Calculated properties

Crystal & Symmetry & System & Method & Remark & Result \\
\hline
CoPt₂Pd₂ & #107 & on the lattice of CoPt2Ni2 & mBEEF & - & D(E) averaged from about 0.2 eV below to about 0.2 eV above EF 1.097 states/eV per atom; spin polarisation near the Fermi level -12.09 %; largest on-site spin moment 2.039 μ_B \\
Ti₇Ge & #200 & - & hybrid DFT (HSE06) & - & D(E) averaged from about 0.2 eV below to about 0.2 eV above EF 0.942 states/eV per atom \\
V₃Re₅ & #123 & - & DFT (PBEsol) & - & D(E) averaged from about 0.2 eV below to about 0.2 eV above EF 0.796 states/eV per atom; G_VRH 151.0 GPa; Hill Young's modulus EH 392.4 GPa; c11 521.5 GPa; c12 217.9 GPa; c13 232.0 GPa \\
ZnLaSn & #129 & on the lattice of MgLaSn & optB86b-vdW & - & D(E) averaged from about 0.2 eV below to about 0.2 eV above EF 0.785 states/eV per atom \\
Nb & Fddd & - & hybrid DFT (HSE06) & - & D(E) averaged from about 0.2 eV below to about 0.2 eV above EF 0.899 states/eV per atom; mean Fermi velocity ⟨vF⟩ 6.392 10⁵ m/s \\
TaRuNiCu & #47 & - & DFT (r2SCAN) & - & D(E) averaged from about 0.2 eV below to about 0.2 eV above EF 0.231 states/eV per atom; orientationally averaged unscreened plasma frequency 2.885 eV; directionally averaged resistivity–mean free path product 32.16 10⁻¹⁶ Ω m² \\
SrZn₂Ag₃ & #191 & - & SCAN & - & D(E) averaged from about 0.2 eV below to about 0.2 eV above EF 0.262 states/eV per atom \\
MnRu₂Bi & #225 & on the lattice of MnRu2Sb & OFR2 & - & D(E) averaged from about 0.2 eV below to about 0.2 eV above EF 0.692 states/eV per atom; mean Fermi velocity ⟨vF⟩ 2.894 10⁵ m/s; spin polarisation near the Fermi level 91.58 %; largest on-site spin moment 3.522 μ_B \\
WRu₃ & #194 & on the lattice of TaRu3 & DFT (r2SCAN) & - & D(E) averaged from about 0.2 eV below to about 0.2 eV above EF 1.051 states/eV per atom \\
TaZrCrMo₃ & #160 & - & hybrid DFT (HSE06) & doubtful: the average over energy may be far from the value at the Fermi level itself, and can even change the other way & D(E) averaged from about 0.2 eV below to about 0.2 eV above EF 0.421 states/eV per atom \\
TiMo₂Co & #44 & - & DFT (r2SCAN) & - & D(E) averaged from about 0.2 eV below to about 0.2 eV above EF 0.680 states/eV per atom; mean Fermi velocity ⟨vF⟩ 4.001 10⁵ m/s; spin polarisation near the Fermi level 6.21 %; largest on-site spin moment 1.678 μ_B \\
In₂O & #186 & on the lattice of Sc2O & DFT (PBEsol) & - & D(E) averaged from about 0.2 eV below to about 0.2 eV above EF 0.309 states/eV per atom \\
Hf3ZrN4 & Pmmm & - & AM05 & - & D(E) averaged from about 0.2 eV below to about 0.2 eV above EF 0.294 states/eV per atom \\
Pt₃Cd & #187 & - & DFT (r2SCAN) & - & D(E) averaged from about 0.2 eV below to about 0.2 eV above EF 1.023 states/eV per atom; mean Fermi velocity ⟨vF⟩ 4.007 10⁵ m/s; orientationally averaged unscreened plasma frequency 6.472 eV; ab-plane unscreened plasma frequency 6.978 eV; Drude plasma energy ħω_p along the c axis 5.318 eV; directionally averaged resistivity–mean free path product 6.697 10⁻¹⁶ Ω m² \\
ScPt₂Zn₃ & #191 & -0.5% biaxial strain in the (0001) plane & hybrid DFT (HSE06) & - & D(E) averaged from about 0.2 eV below to about 0.2 eV above EF 0.495 states/eV per atom; E(ε) − E(0) 0.512 meV/atom; average in-plane stress (tensile positive) -1.081 GPa \\
NaCO₃ & #167 & - & HISS & doubtful: the average over energy may be far from the value at the Fermi level itself, and can even change the other way & D(E) averaged from about 0.2 eV below to about 0.2 eV above EF 0.742 states/eV per atom \\
K₂HfTaO₆ & #225 & - & MS2 & - & D(E) averaged from about 0.2 eV below to about 0.2 eV above EF 0.509 states/eV per atom \\
LiCo2Si & Fm-3m & - & WC & - & D(E) averaged from about 0.2 eV below to about 0.2 eV above EF 0.553 states/eV per atom; mean Fermi velocity ⟨vF⟩ 3.998 10⁵ m/s \\
RuAl & #131 & - & DFT (PBEsol) & - & D(E) averaged from about 0.2 eV below to about 0.2 eV above EF 1.071 states/eV per atom \\
SbTeO & #139 & - & WC & - & D(E) averaged from about 0.2 eV below to about 0.2 eV above EF 0.212 states/eV per atom \\
ZnPbBi₂ & #122 & on the lattice of ZnSnBi2 & hybrid DFT (HSE06) & - & D(E) averaged from about 0.2 eV below to about 0.2 eV above EF 0.092 states/eV per atom \\
Rb₂ZnF₆ & #225 & - & hybrid DFT (HSE06) & doubtful: a missing or small moment may come from starting with too little spin, or none & D(E) averaged from about 0.2 eV below to about 0.2 eV above EF 0.978 states/eV per atom \\
Cs2NaZnF6 & Fm-3m & at 8 GPa & DFT (r2SCAN) & doubtful: the average over energy may be far from the value at the Fermi level itself, and can even change the other way & D(E) averaged from about 0.2 eV below to about 0.2 eV above EF 0.902 states/eV per atom \\
Sr6AsN & C2/m & -3% uniaxial strain along [100], other dimensions held & DFT (PBEsol) & - & D(E) averaged from about 0.2 eV below to about 0.2 eV above EF 0.833 states/eV per atom; E(ε) − E(0) 5.509 meV/atom; uniaxial stress (tension positive) -1.523 GPa \\
BaMgZn₂ & #38 & - & hybrid DFT (HSE06) & - & D(E) averaged from about 0.2 eV below to about 0.2 eV above EF 0.481 states/eV per atom; mean Fermi velocity ⟨vF⟩ 6.072 10⁵ m/s; G_VRH 12.82 GPa; Hill Young's modulus EH 32.90 GPa; Poisson's ratio (Voigt–Reuss–Hill average) 0.283; longitudinal wave velocity of the polycrystalline aggregate 3.136 km/s \\
Ti₄CuZn & #123 & - & OFR2 & - & D(E) averaged from about 0.2 eV below to about 0.2 eV above EF 0.798 states/eV per atom \\
Sc3Ni2Cd & P4/mmm & - & hybrid DFT (HSE06) & - & D(E) averaged from about 0.2 eV below to about 0.2 eV above EF 0.519 states/eV per atom; G_VRH 43.86 GPa; Hill Young's modulus EH 112.9 GPa; c11 160.3 GPa; c12 70.70 GPa; c13 53.72 GPa \\
Lu₄SnC₂P & #187 & - & DFT (PBEsol) & - & D(E) averaged from about 0.2 eV below to about 0.2 eV above EF 0.258 states/eV per atom; G_VRH 64.88 GPa; Hill Young's modulus EH 158.8 GPa; c11 177.4 GPa; c12 61.85 GPa; c13 45.08 GPa \\
PdAu₂Zn₂ & #166 & -1.5% biaxial strain in the (0001) plane & DFT (LDA) & - & D(E) averaged from about 0.2 eV below to about 0.2 eV above EF 0.221 states/eV per atom \\
In₂Al₃As₃Bi₂ & #160 & - & DFT (PBEsol) & - & D(E) averaged from about 0.2 eV below to about 0.2 eV above EF 0.162 states/eV per atom \\
TaNbW2 & Fm-3m & - & PBEsol+SOC & - & D(E) averaged from about 0.2 eV below to about 0.2 eV above EF 0.683 states/eV per atom; mean Fermi velocity ⟨vF⟩ 6.846 10⁵ m/s \\
CaAuAl₆ & #123 & - & DFT (PBEsol) & - & D(E) averaged from about 0.2 eV below to about 0.2 eV above EF 0.186 states/eV per atom; G_VRH 41.72 GPa; Hill Young's modulus EH 106.1 GPa; c11 131.8 GPa; c12 31.12 GPa; c13 60.41 GPa \\